Calculated properties

Eu-Pd-Zn compound EuPdZn [Pnma, no. 62]
functional: r2SCAN
remark: metallic, and in good metals electrons carry most of the heat
ratio of bulk modulus to shear modulus: 3.02
compressional wave velocity: 3.40 km/s
transverse sound velocity: 1.63 km/s
average acoustic velocity: 1.83 km/s
TD: 198 K
minimum lattice thermal conductivity: 0.49 W/m-K

potassium scandium indium bromide KScIn2Br6 [R-3, no. 148]
functional: r²SCAN+rVV10
me*: 3.50 m₀